Computed values

r2SCAN run on HfZrN2 [P4/mmm], B substituting for N (next to 2 Hf and 4 Zr), 1 in 16 (remark: doubtful) finished: ΔE_sub = 2.11 eV